DFT results

| Formula | System | Functional | Remark | XPS chemical shift of Hf 4f7/2 with respect to Hf bonded to 4 N in TDMAHf vapor [eV] |
|---|---|---|---|---|
| (001)-oriented monoclinic HfO2 after surface hydroxylation (7.6 × 10¹⁴ OH/cm² in bridging sites) | Hf atom (in C8H25HfN4; bonded to 4 N, and to 2 O of the surface) of reacted Hf(NMe2)4 (turned into C8H25HfN4 (with H from the slab, on Hf and O)), coverage 0.95 × 10¹⁴ cm⁻² | HSE06 ΔSCF on r2SCAN+rVV10 geometries | not checked against measurements; other products may be lower; less sure for a transition metal in a compound | 0.94 |